crystal, space group, functional, result
Cu4FeGe2S7, C2, r²SCAN, bulk modulus B_0 82 GPa
Nd5Bi3, P6_3/mcm, r2SCAN+rVV10, 5d orbital population per Nd atom (occupied states) 2.2; mean energy of the filled neodymium 5d states measured from the Fermi level -1.60 eV; 6s orbital population per Bi atom (occupied states) 1.6; mean energy of the filled bismuth 6s states measured from the Fermi level -11.09 eV; 6p orbital population per Bi atom (occupied states) 3.6; mean energy of the filled bismuth 6p states measured from the Fermi level -2.69 eV
Au2RuF8, P-1, HSE, calculated smallest valence-to-conduction band separation at the same k-point 0.39 eV
SrSc2Pd3, P4/mmm, r²SCAN, mean net atomic charge of Sr from Bader analysis 1.24 e; mean net atomic charge of Sc from Bader analysis 1.60 e; mean net atomic charge of Pd from Bader analysis -1.48 e